Simulation summary

Formula, Symmetry, Functional, Remark, Conduction-band effective mass [mₑ]
TiSi3C4, P-4m2, PBEsol, doubtful, 0.37